First-principles data

Compound, Space group, System, Functional, Result
Rh₉IrTi₂, P4/mmm, "neutral Rh_Ir, 48-atom cell, from the pure elements", r2SCAN, formation energy 0.02 eV
YZr2Zn9, R-3m, -, vdW-DF3-opt1, density of states within about 0.4 eV of the Fermi level 0.678 states/eV per atom